First-principles data

According to r2SCAN+rVV10, ordered CaAs0.5P0.5 (#187) has an elastic constant C11 of 107 GPa, an elastic constant C12 of 42.6 GPa, an elastic constant C13 of 22.0 GPa, an elastic constant C33 of 90.5 GPa and an elastic constant C44 of 37.3 GPa.
According to r2SCAN+U, Mn2O3Br (#62) has an elastic constant C11 of 207 GPa, an elastic constant C12 of 51.1 GPa, an elastic constant C13 of 46.2 GPa, an elastic constant C22 of 139 GPa, an elastic constant C23 of 86.8 GPa and an elastic constant C33 of 141 GPa.